Computed values

Calculations on AgSrLaTe3 in Pnma (temperature: 300) with Boltzmann equation in PET-MAD, on a structure that the potential relaxed and DFT didn't yield a share of the lattice thermal conductivity that is tunnelling between modes at 300 K by the Boltzmann equation in a learned potential of 15.03 %, a share of the heat-carrying phonons' scattering that is by four-phonon collisions at 300 K by the Boltzmann equation in a learned potential of 9.6 %, a free path beyond which half of the heat is carried at 300 K by the Boltzmann equation in a learned potential of 13.8 nm, a lattice thermal conductivity along a at 300 K by the Boltzmann equation in a learned potential of 0.75 W/(m K), a lattice thermal conductivity along b at 300 K by the Boltzmann equation in a learned potential of 1.33 W/(m K) and a lattice thermal conductivity along c at 300 K by the Boltzmann equation in a learned potential of 0.64 W/(m K).
Calculations on ZnBe₄Te₅ in #119 (temperature: 300) with Boltzmann equation in PET-MAD, on a structure that the potential relaxed and DFT didn't yield a share of the lattice thermal conductivity that is tunnelling between modes at 300 K by the Boltzmann equation in a learned potential of 0.00 %, a share of the heat-carrying phonons' scattering that is by four-phonon collisions at 300 K by the Boltzmann equation in a learned potential of 9.0 %, a free path beyond which half of the heat is carried at 300 K by the Boltzmann equation in a learned potential of 140.0 nm, a lattice thermal conductivity along a at 300 K by the Boltzmann equation in a learned potential of 33.36 W/(m K), a lattice thermal conductivity along b at 300 K by the Boltzmann equation in a learned potential of 33.36 W/(m K) and a lattice thermal conductivity along c at 300 K by the Boltzmann equation in a learned potential of 18.18 W/(m K).
Calculations on BiInGe₂Te₆ in #146 (temperature: 300) with Boltzmann equation in PET-MAD, on a structure that the potential relaxed and DFT didn't yield a share of the lattice thermal conductivity that is tunnelling between modes at 300 K by the Boltzmann equation in a learned potential of 5.00 %, a share of the heat-carrying phonons' scattering that is by four-phonon collisions at 300 K by the Boltzmann equation in a learned potential of 7.0 %, a free path beyond which half of the heat is carried at 300 K by the Boltzmann equation in a learned potential of 46.6 nm, a lattice thermal conductivity along a at 300 K by the Boltzmann equation in a learned potential of 2.43 W/(m K), a lattice thermal conductivity along b at 300 K by the Boltzmann equation in a learned potential of 2.43 W/(m K) and a lattice thermal conductivity along c at 300 K by the Boltzmann equation in a learned potential of 0.69 W/(m K).
With Boltzmann equation in PET-MAD, on a structure that the potential relaxed and DFT didn't, we obtain for LiZnGaSb₂ in #115 (temperature: 300) a share of the lattice thermal conductivity that is tunnelling between modes at 300 K by the Boltzmann equation in a learned potential of 1.45 %, a share of the heat-carrying phonons' scattering that is by four-phonon collisions at 300 K by the Boltzmann equation in a learned potential of 20.4 %, a free path beyond which half of the heat is carried at 300 K by the Boltzmann equation in a learned potential of 29.7 nm, a lattice thermal conductivity along a at 300 K by the Boltzmann equation in a learned potential of 5.30 W/(m K), a lattice thermal conductivity along b at 300 K by the Boltzmann equation in a learned potential of 5.30 W/(m K) and a lattice thermal conductivity along c at 300 K by the Boltzmann equation in a learned potential of 4.99 W/(m K).
With Boltzmann equation in PET-MAD, on a structure that the potential relaxed and DFT didn't, we obtain for SrIn2P2 in P63/mmc (temperature: 300) a share of the lattice thermal conductivity that is tunnelling between modes at 300 K by the Boltzmann equation in a learned potential of 2.00 %, a share of the heat-carrying phonons' scattering that is by four-phonon collisions at 300 K by the Boltzmann equation in a learned potential of 6.5 %, a free path beyond which half of the heat is carried at 300 K by the Boltzmann equation in a learned potential of 47.5 nm, a lattice thermal conductivity along a at 300 K by the Boltzmann equation in a learned potential of 7.27 W/(m K), a lattice thermal conductivity along b at 300 K by the Boltzmann equation in a learned potential of 7.27 W/(m K) and a lattice thermal conductivity along c at 300 K by the Boltzmann equation in a learned potential of 5.30 W/(m K).
With Boltzmann equation in PET-MAD, on a structure that the potential relaxed and DFT didn't, we obtain for NaLiAg6Ni2Pd2O12 in R3 (temperature: 300) a share of the lattice thermal conductivity that is tunnelling between modes at 300 K by the Boltzmann equation in a learned potential of 4.31 %, a share of the heat-carrying phonons' scattering that is by four-phonon collisions at 300 K by the Boltzmann equation in a learned potential of 17.0 %, a free path beyond which half of the heat is carried at 300 K by the Boltzmann equation in a learned potential of 31.5 nm, a lattice thermal conductivity along a at 300 K by the Boltzmann equation in a learned potential of 7.86 W/(m K), a lattice thermal conductivity along b at 300 K by the Boltzmann equation in a learned potential of 7.86 W/(m K) and a lattice thermal conductivity along c at 300 K by the Boltzmann equation in a learned potential of 9.86 W/(m K).
Calculations on LiCaN in #62 (temperature: 300) with Boltzmann equation in PET-MAD, on a structure that the potential relaxed and DFT didn't yield a share of the lattice thermal conductivity that is tunnelling between modes at 300 K by the Boltzmann equation in a learned potential of 4.50 %, a share of the heat-carrying phonons' scattering that is by four-phonon collisions at 300 K by the Boltzmann equation in a learned potential of 3.9 %, a free path beyond which half of the heat is carried at 300 K by the Boltzmann equation in a learned potential of 22.0 nm, a lattice thermal conductivity along a at 300 K by the Boltzmann equation in a learned potential of 7.80 W/(m K), a lattice thermal conductivity along b at 300 K by the Boltzmann equation in a learned potential of 11.73 W/(m K) and a lattice thermal conductivity along c at 300 K by the Boltzmann equation in a learned potential of 6.58 W/(m K).
Calculations on LaAl₇O₁₂ in #148 (temperature: 300) with Boltzmann equation in PET-MAD, on a structure that the potential relaxed and DFT didn't yield a share of the lattice thermal conductivity that is tunnelling between modes at 300 K by the Boltzmann equation in a learned potential of 13.64 %, a share of the heat-carrying phonons' scattering that is by four-phonon collisions at 300 K by the Boltzmann equation in a learned potential of 4.3 %, a free path beyond which half of the heat is carried at 300 K by the Boltzmann equation in a learned potential of 10.7 nm, a lattice thermal conductivity along a at 300 K by the Boltzmann equation in a learned potential of 5.97 W/(m K), a lattice thermal conductivity along b at 300 K by the Boltzmann equation in a learned potential of 5.97 W/(m K) and a lattice thermal conductivity along c at 300 K by the Boltzmann equation in a learned potential of 7.38 W/(m K).
Calculations on MnSiTeO₆ in #149 (temperature: 300) with Boltzmann equation in PET-OMat, on a structure that the potential relaxed and DFT didn't yield a share of the lattice thermal conductivity that is tunnelling between modes at 300 K by the Boltzmann equation in a learned potential of 2.04 %, a share of the heat-carrying phonons' scattering that is by four-phonon collisions at 300 K by the Boltzmann equation in a learned potential of 5.3 %, a free path beyond which half of the heat is carried at 300 K by the Boltzmann equation in a learned potential of 37.1 nm, a lattice thermal conductivity along a at 300 K by the Boltzmann equation in a learned potential of 10.66 W/(m K), a lattice thermal conductivity along b at 300 K by the Boltzmann equation in a learned potential of 10.66 W/(m K) and a lattice thermal conductivity along c at 300 K by the Boltzmann equation in a learned potential of 5.23 W/(m K).
With Boltzmann equation in PET-OMAD, on a structure that the potential relaxed and DFT didn't, we obtain for Cu₃Au₃Nb₂Se₈ in #160 (temperature: 300) a share of the lattice thermal conductivity that is tunnelling between modes at 300 K by the Boltzmann equation in a learned potential of 20.19 %, a share of the heat-carrying phonons' scattering that is by four-phonon collisions at 300 K by the Boltzmann equation in a learned potential of 25.4 %, a free path beyond which half of the heat is carried at 300 K by the Boltzmann equation in a learned potential of 9.2 nm, a lattice thermal conductivity along a at 300 K by the Boltzmann equation in a learned potential of 0.46 W/(m K), a lattice thermal conductivity along b at 300 K by the Boltzmann equation in a learned potential of 0.46 W/(m K) and a lattice thermal conductivity along c at 300 K by the Boltzmann equation in a learned potential of 0.53 W/(m K).
Calculations on ZnGa₂GeN₄ in #31 (temperature: 300) with Boltzmann equation in PET-MAD, on a structure that the potential relaxed and DFT didn't yield a share of the lattice thermal conductivity that is tunnelling between modes at 300 K by the Boltzmann equation in a learned potential of 0.26 %, a share of the heat-carrying phonons' scattering that is by four-phonon collisions at 300 K by the Boltzmann equation in a learned potential of 3.7 %, a free path beyond which half of the heat is carried at 300 K by the Boltzmann equation in a learned potential of 541.0 nm, a lattice thermal conductivity along a at 300 K by the Boltzmann equation in a learned potential of 87.34 W/(m K), a lattice thermal conductivity along b at 300 K by the Boltzmann equation in a learned potential of 92.33 W/(m K) and a lattice thermal conductivity along c at 300 K by the Boltzmann equation in a learned potential of 97.69 W/(m K).
Calculations on IrGaSi in #64 (temperature: 300) with Boltzmann equation in PET-MAD, on a structure that the potential relaxed and DFT didn't yield a share of the lattice thermal conductivity that is tunnelling between modes at 300 K by the Boltzmann equation in a learned potential of 6.00 %, a share of the heat-carrying phonons' scattering that is by four-phonon collisions at 300 K by the Boltzmann equation in a learned potential of 3.0 %, a free path beyond which half of the heat is carried at 300 K by the Boltzmann equation in a learned potential of 33.7 nm, a lattice thermal conductivity along a at 300 K by the Boltzmann equation in a learned potential of 5.15 W/(m K), a lattice thermal conductivity along b at 300 K by the Boltzmann equation in a learned potential of 5.11 W/(m K) and a lattice thermal conductivity along c at 300 K by the Boltzmann equation in a learned potential of 4.98 W/(m K).
Calculations on NaCuO₂ (sodium cuprate(III)) in #12 (temperature: 300) with Boltzmann equation in PET-MAD, on a structure that the potential relaxed and DFT didn't yield a share of the lattice thermal conductivity that is tunnelling between modes at 300 K by the Boltzmann equation in a learned potential of 1.52 %, a share of the heat-carrying phonons' scattering that is by four-phonon collisions at 300 K by the Boltzmann equation in a learned potential of 14.2 %, a free path beyond which half of the heat is carried at 300 K by the Boltzmann equation in a learned potential of 25.0 nm, a lattice thermal conductivity along a at 300 K by the Boltzmann equation in a learned potential of 5.95 W/(m K), a lattice thermal conductivity along b at 300 K by the Boltzmann equation in a learned potential of 34.92 W/(m K) and a lattice thermal conductivity along c at 300 K by the Boltzmann equation in a learned potential of 7.87 W/(m K).
Calculations on ordered Cs₂Ga₀.₅Al₀.₅Bi₂ in #62 (temperature: 300) with Boltzmann equation in PET-MAD, on a structure that the potential relaxed and DFT didn't yield a share of the lattice thermal conductivity that is tunnelling between modes at 300 K by the Boltzmann equation in a learned potential of 26.50 %, a share of the heat-carrying phonons' scattering that is by four-phonon collisions at 300 K by the Boltzmann equation in a learned potential of 9.2 %, a free path beyond which half of the heat is carried at 300 K by the Boltzmann equation in a learned potential of 14.6 nm, a lattice thermal conductivity along a at 300 K by the Boltzmann equation in a learned potential of 0.25 W/(m K), a lattice thermal conductivity along b at 300 K by the Boltzmann equation in a learned potential of 0.27 W/(m K) and a lattice thermal conductivity along c at 300 K by the Boltzmann equation in a learned potential of 0.22 W/(m K).
With Boltzmann equation in PET-OMat, on a structure that the potential relaxed and DFT didn't, we obtain for Y3CuO6 in P-1 (temperature: 300) a share of the lattice thermal conductivity that is tunnelling between modes at 300 K by the Boltzmann equation in a learned potential of 7.35 %, a share of the heat-carrying phonons' scattering that is by four-phonon collisions at 300 K by the Boltzmann equation in a learned potential of 5.5 %, a free path beyond which half of the heat is carried at 300 K by the Boltzmann equation in a learned potential of 44.6 nm, a lattice thermal conductivity along a at 300 K by the Boltzmann equation in a learned potential of 6.24 W/(m K), a lattice thermal conductivity along b at 300 K by the Boltzmann equation in a learned potential of 5.66 W/(m K) and a lattice thermal conductivity along c at 300 K by the Boltzmann equation in a learned potential of 5.24 W/(m K).
With Boltzmann equation in PET-MAD, on a structure that the potential relaxed and DFT didn't, we obtain for Cs₂Cd₃GeSe₆ in #15 (temperature: 300) a share of the lattice thermal conductivity that is tunnelling between modes at 300 K by the Boltzmann equation in a learned potential of 35.12 %, a share of the heat-carrying phonons' scattering that is by four-phonon collisions at 300 K by the Boltzmann equation in a learned potential of 14.8 %, a free path beyond which half of the heat is carried at 300 K by the Boltzmann equation in a learned potential of 16.0 nm, a lattice thermal conductivity along a at 300 K by the Boltzmann equation in a learned potential of 0.45 W/(m K), a lattice thermal conductivity along b at 300 K by the Boltzmann equation in a learned potential of 0.44 W/(m K) and a lattice thermal conductivity along c at 300 K by the Boltzmann equation in a learned potential of 0.28 W/(m K).